Computed values

Al_1 on Hf(0001) | PBEsol | d_min(adatom–Hf) at the lowest-energy adsorption site 2.78 Å | Δz from the clean surface's topmost atom, at the most stable binding site 2.06 Å | absolute Hirshfeld spin moment of the adatom at its most stable site 0.00 μB | hcp-hollow energy minus fcc-hollow energy -0.192 eV